Calculated properties

compound & space group & case & functional & result \\
\hline
GeN & P63/mmc & - & r²SCAN+rVV10 & V/N 13.1 Å^3/atom \\
hexagonal Nb$_{2}$Zr$_{4}$C$_{5}$As & P6$_{3}$/mmc, no. 194 & - & r²SCAN & shear modulus G 155 GPa; modulus of elasticity 379 GPa \\
Sn2OF2 & C2/m & - & HSE06 & calculated E$_{g}$^dir 3.28 eV; calculated band-gap energy (incl. SOC) 3.11 eV \\
orthorhombic Sn$_{2}$GeO$_{6}$ & Pbcn, no. 60 & - & r²SCAN & V/N 10.9 Å^3/atom \\
TiAs2O5 & P21/c & - & evGW0 from r²SCAN & minimum direct band gap (evGW0) 6.61 eV \\
orthorhombic Zn$_{2}$Mg$_{4}$As$_{3}$N$_{9}$ & Cmc2$_{1}$, no. 36 & - & HSEsol & E$_{f}$ -0.47 eV atom⁻¹ \\
Bi2CuO4 & P-1 & (001) surface & r²SCAN+U+rVV10 & ionisation energy 5.09 eV \\
hexagonal Re$_{3}$HfN$_{6}$ & P6$_{3}$/mcm, no. 193 & - & PBEsol & net magnetization 0.00 μB per atom \\
orthorhombic Ga$_{2}$Zr & Imma, no. 74 & (103) face, slab: large & BEEF-vdW, on RPBE's structures & adsorption energy ΔE_H calculated with the BEEF-vdW functional -0.32 eV \\
tetragonal PdBaGe$_{3}$ & I4mm, no. 107 & - & r²SCAN & ρ 7.03 g/cc; E$_{hull}$ (compound itself excluded from the hull) -37 meV/atom; cohesive energy of the solid 4.14 eV atom⁻¹; DOS at the Fermi level 0.35 per eV per atom \\
AlMoO3 & R-3 & - & r²SCAN+U & ρ 5.59 g/cc; E$_{hull}$ (compound itself excluded from the hull) 20 meV/atom \\
trigonal TaAsS$_{2}$ & P$\bar{3}$m1, no. 164 & - & r²SCAN & V/N 21.7 Å^3/atom \\
cubic SnCd$_{6}$Se$_{8}$ & F$\bar{4}$3m, no. 216 & - & r²SCAN+rVV10 & V/N 28.3 Å^3/atom \\
tetragonal Cu$_{2}$SrSi$_{2}$ & I4/mmm, no. 139 & slab: large & r²SCAN & DFT-r2SCAN adsorption energy of atomic hydrogen -0.59 eV \\
KNb2O4 & Pmmn & - & PBEsol & shear modulus G 41 GPa; modulus of elasticity 109 GPa \\
cubic K$_{12}$SiTe$_{3}$F$_{10}$ & Im$\bar{3}$m, no. 229 & (110) face & r²SCAN & IE (semilocal DFT) 2.62 eV; electron affinity (semilocal DFT) -0.52 eV \\
cubic Zn$_{4}$O$_{7}$B$_{2}$ & F4$_{1}$32, no. 210 & - & r²SCAN & E$_{f}$ -1.91 eV atom⁻¹ \\
monoclinic GaCdAgTe$_{3}$ & Cm, no. 8 & - & HSE06+D3 & calculated bandgap 0.84 eV \\
D022 Al$_{3}$V & - & - & r²SCAN & net magnetization 0.00 μB per atom \\
fcc Hg & Fm-3m & (111) surface & r²SCAN & specific surface energy 0.18 J/m^2 \\
Sr2Ti2As2OF2 & I4/mmm & - & r²SCAN & ρ 4.93 g/cc; E$_{hull}$ (compound itself excluded from the hull) -31 meV/atom; cohesive energy of the solid 5.23 eV atom⁻¹ \\
Mn2Co3Ge & Cmmm & (100) surface & r²SCAN & specific surface energy 2.03 J/m^2 \\
Ni2PtTe2 & P21/m & (001) surface, slab: large & r²SCAN & DFT-r2SCAN adsorption energy of atomic fluorine 0.74 eV \\
triclinic Mo$_{3}$Cs$_{7}$O$_{13}$ & P$\bar{1}$, no. 2 & - & r²SCAN+U & ρ 4.27 g/cc; E$_{hull}$ (compound itself excluded from the hull) 34 meV/atom \\